r²SCAN predicts that tetragonal ordered LaAg2Ga1.5Al0.5 (P-4m2) has an imaginary dielectric function ε2 (interband only) at 0.5 eV of 58, an imaginary dielectric function ε2 (interband only) at 0.75 eV of 38, an imaginary dielectric function ε2 (interband only) at 1 eV of 26, an imaginary dielectric function ε2 (interband only) at 1.25 eV of 21, an imaginary dielectric function ε2 (interband only) at 1.5 eV of 18 and an imaginary dielectric function ε2 (interband only) at 2 eV of 15.
r²SCAN predicts that hexagonal YCuIn (P63/mmc) has an imaginary dielectric function ε2 (interband only) at 0.5 eV of 30, an imaginary dielectric function ε2 (interband only) at 0.75 eV of 32, an imaginary dielectric function ε2 (interband only) at 1 eV of 20, an imaginary dielectric function ε2 (interband only) at 1.25 eV of 14, an imaginary dielectric function ε2 (interband only) at 1.5 eV of 19 and an imaginary dielectric function ε2 (interband only) at 2 eV of 10.
r²SCAN predicts that α-MoB has an imaginary dielectric function ε2 (interband only) at 3 eV of 12 and an imaginary dielectric function ε2 (interband only) at 5 eV of 19.
r2SCAN+rVV10 gives Sr2CaIn2Bi4 (C2/m) an imaginary dielectric function ε2 (interband only) at 3 eV of 20 and an imaginary dielectric function ε2 (interband only) at 5 eV of 5.9.
r²SCAN predicts that monoclinic LaRhGe (P21/c) has an imaginary dielectric function ε2 (interband only) at 0.5 eV of 35, an imaginary dielectric function ε2 (interband only) at 0.75 eV of 27, an imaginary dielectric function ε2 (interband only) at 1 eV of 28, an imaginary dielectric function ε2 (interband only) at 1.25 eV of 25, an imaginary dielectric function ε2 (interband only) at 1.5 eV of 22 and an imaginary dielectric function ε2 (interband only) at 2 eV of 23.
r²SCAN predicts that rhombohedral Sc8NSe4S3 (R-3m) has an imaginary dielectric function ε2 (interband only) at 3 eV of 3.9 and an imaginary dielectric function ε2 (interband only) at 5 eV of 7.8.
r²SCAN predicts that LaZnTl (P63/mmc) has an imaginary dielectric function ε2 (interband only) at 3 eV of 9.6 and an imaginary dielectric function ε2 (interband only) at 5 eV of 8.8.
r²SCAN predicts that tetragonal La5Ru2Au (I4/mcm) has an imaginary dielectric function ε2 (interband only) at 0.5 eV of 105, an imaginary dielectric function ε2 (interband only) at 0.75 eV of 64, an imaginary dielectric function ε2 (interband only) at 1 eV of 50, an imaginary dielectric function ε2 (interband only) at 1.25 eV of 37, an imaginary dielectric function ε2 (interband only) at 1.5 eV of 30 and an imaginary dielectric function ε2 (interband only) at 2 eV of 22.
r²SCAN gives rhombohedral Sc4Pd3Sn (R-3m) an imaginary dielectric function ε2 (interband only) at 3 eV of 7.0 and an imaginary dielectric function ε2 (interband only) at 5 eV of 12.
r²SCAN gives trigonal La3MgGa2 (P-3m1) an imaginary dielectric function ε2 (interband only) at 0.5 eV of 51, an imaginary dielectric function ε2 (interband only) at 0.75 eV of 32, an imaginary dielectric function ε2 (interband only) at 1 eV of 33, an imaginary dielectric function ε2 (interband only) at 1.25 eV of 37, an imaginary dielectric function ε2 (interband only) at 1.5 eV of 33 and an imaginary dielectric function ε2 (interband only) at 2 eV of 26.
r²SCAN gives rhombohedral ScTiAs2 (R-3m) an imaginary dielectric function ε2 (interband only) at 0.5 eV of 24, an imaginary dielectric function ε2 (interband only) at 0.75 eV of 16, an imaginary dielectric function ε2 (interband only) at 1 eV of 18, an imaginary dielectric function ε2 (interband only) at 1.25 eV of 14, an imaginary dielectric function ε2 (interband only) at 1.5 eV of 14 and an imaginary dielectric function ε2 (interband only) at 2 eV of 13.
r²SCAN gives cubic HfTiCoIr (F-43m) an imaginary dielectric function ε2 (interband only) at 0.5 eV of 47, an imaginary dielectric function ε2 (interband only) at 0.75 eV of 31, an imaginary dielectric function ε2 (interband only) at 1 eV of 27, an imaginary dielectric function ε2 (interband only) at 1.25 eV of 27, an imaginary dielectric function ε2 (interband only) at 1.5 eV of 18 and an imaginary dielectric function ε2 (interband only) at 2 eV of 14.
r2SCAN+rVV10 predicts that monoclinic Y4PtAuSe2 (P2/m) has an imaginary dielectric function ε2 (interband only) at 0.5 eV of 41, an imaginary dielectric function ε2 (interband only) at 0.75 eV of 22, an imaginary dielectric function ε2 (interband only) at 1 eV of 17, an imaginary dielectric function ε2 (interband only) at 1.25 eV of 15, an imaginary dielectric function ε2 (interband only) at 1.5 eV of 11 and an imaginary dielectric function ε2 (interband only) at 2 eV of 6.3.
r²SCAN predicts that Y2Ge3 (P4/mbm) has an imaginary dielectric function ε2 (interband only) at 3 eV of 16 and an imaginary dielectric function ε2 (interband only) at 5 eV of 9.3.
r2SCAN+rVV10 predicts that La3SnN (Pm-3m) has an imaginary dielectric function ε2 (interband only) at 3 eV of 11 and an imaginary dielectric function ε2 (interband only) at 5 eV of 8.2.
r²SCAN predicts that orthorhombic Ca4Ag3Ga (Pmm2) has an imaginary dielectric function ε2 (interband only) at 0.5 eV of 98, an imaginary dielectric function ε2 (interband only) at 0.75 eV of 49, an imaginary dielectric function ε2 (interband only) at 1 eV of 25, an imaginary dielectric function ε2 (interband only) at 1.25 eV of 17, an imaginary dielectric function ε2 (interband only) at 1.5 eV of 17 and an imaginary dielectric function ε2 (interband only) at 2 eV of 9.1.
r²SCAN gives trigonal BaGa2H2 (P-3m1) an imaginary dielectric function ε2 (interband only) at 0.5 eV of 4.3, an imaginary dielectric function ε2 (interband only) at 0.75 eV of 4.1, an imaginary dielectric function ε2 (interband only) at 1 eV of 9.4, an imaginary dielectric function ε2 (interband only) at 1.25 eV of 13, an imaginary dielectric function ε2 (interband only) at 1.5 eV of 15 and an imaginary dielectric function ε2 (interband only) at 2 eV of 9.7.
r²SCAN predicts that ZrNbMoIr (F-43m) has an imaginary dielectric function ε2 (interband only) at 0.5 eV of 42, an imaginary dielectric function ε2 (interband only) at 0.75 eV of 41, an imaginary dielectric function ε2 (interband only) at 1 eV of 48, an imaginary dielectric function ε2 (interband only) at 1.25 eV of 41, an imaginary dielectric function ε2 (interband only) at 1.5 eV of 37 and an imaginary dielectric function ε2 (interband only) at 2 eV of 33.
r²SCAN predicts that tetragonal SrRhPF (P4/nmm) has an imaginary dielectric function ε2 (interband only) at 0.5 eV of 6.9, an imaginary dielectric function ε2 (interband only) at 0.75 eV of 6.8, an imaginary dielectric function ε2 (interband only) at 1 eV of 7.4, an imaginary dielectric function ε2 (interband only) at 1.25 eV of 3.2, an imaginary dielectric function ε2 (interband only) at 1.5 eV of 1.8 and an imaginary dielectric function ε2 (interband only) at 2 eV of 4.0.
r²SCAN predicts that MgHfPdZn (F-43m) has an imaginary dielectric function ε2 (interband only) at 3 eV of 9.5 and an imaginary dielectric function ε2 (interband only) at 5 eV of 10.
r²SCAN predicts that tetragonal EuNi2As2 (I4/mmm) has an imaginary dielectric function ε2 (interband only) at 0.5 eV of 60, an imaginary dielectric function ε2 (interband only) at 0.75 eV of 47, an imaginary dielectric function ε2 (interband only) at 1 eV of 26, an imaginary dielectric function ε2 (interband only) at 1.25 eV of 17, an imaginary dielectric function ε2 (interband only) at 1.5 eV of 18 and an imaginary dielectric function ε2 (interband only) at 2 eV of 13.
r²SCAN predicts that tetragonal LuAu2 (I4/mmm) has an imaginary dielectric function ε2 (interband only) at 3 eV of 8.8 and an imaginary dielectric function ε2 (interband only) at 5 eV of 8.1.
r²SCAN gives rhombohedral Cu3Se2 (R3m) an imaginary dielectric function ε2 (interband only) at 3 eV of 3.5 and an imaginary dielectric function ε2 (interband only) at 5 eV of 7.9.
r²SCAN gives tetragonal BaMgGe (P4/nmm) an imaginary dielectric function ε2 (interband only) at 0.5 eV of 7.3, an imaginary dielectric function ε2 (interband only) at 0.75 eV of 4.3, an imaginary dielectric function ε2 (interband only) at 1 eV of 3.9, an imaginary dielectric function ε2 (interband only) at 1.25 eV of 5.1, an imaginary dielectric function ε2 (interband only) at 1.5 eV of 6.0 and an imaginary dielectric function ε2 (interband only) at 2 eV of 22.
r²SCAN predicts that AuSn5 (Cmmm) has an imaginary dielectric function ε2 (interband only) at 0.5 eV of 164, an imaginary dielectric function ε2 (interband only) at 0.75 eV of 101, an imaginary dielectric function ε2 (interband only) at 1 eV of 69, an imaginary dielectric function ε2 (interband only) at 1.25 eV of 44, an imaginary dielectric function ε2 (interband only) at 1.5 eV of 33 and an imaginary dielectric function ε2 (interband only) at 2 eV of 24.
r²SCAN gives hexagonal LaPt4Cu (P-6m2) an imaginary dielectric function ε2 (interband only) at 0.5 eV of 71, an imaginary dielectric function ε2 (interband only) at 0.75 eV of 44, an imaginary dielectric function ε2 (interband only) at 1 eV of 36, an imaginary dielectric function ε2 (interband only) at 1.25 eV of 39, an imaginary dielectric function ε2 (interband only) at 1.5 eV of 33 and an imaginary dielectric function ε2 (interband only) at 2 eV of 23.
r²SCAN gives tetragonal LaCoSn3 (I4mm) an imaginary dielectric function ε2 (interband only) at 3 eV of 18 and an imaginary dielectric function ε2 (interband only) at 5 eV of 9.4.
r²SCAN gives tetragonal ordered SrAu2Ge0.5Si1.5 (P-4m2) an imaginary dielectric function ε2 (interband only) at 3 eV of 9.1 and an imaginary dielectric function ε2 (interband only) at 5 eV of 6.3.
r2SCAN+rVV10 predicts that monoclinic Ba2YSe3 (C2/m) has an imaginary dielectric function ε2 (interband only) at 3 eV of 0.35 and an imaginary dielectric function ε2 (interband only) at 5 eV of 5.8.
r²SCAN gives SrCu10In (Pmmm) an imaginary dielectric function ε2 (interband only) at 3 eV of 8.0 and an imaginary dielectric function ε2 (interband only) at 5 eV of 4.3.
r²SCAN predicts that monoclinic Zr2Rh4Zn3 (C2/m) has an imaginary dielectric function ε2 (interband only) at 3 eV of 16 and an imaginary dielectric function ε2 (interband only) at 5 eV of 11.
r2SCAN+rVV10 predicts that 2H-VTe2 (P63/mmc) has an imaginary dielectric function ε2 (interband only) at 3 eV of 18 and an imaginary dielectric function ε2 (interband only) at 5 eV of 5.5.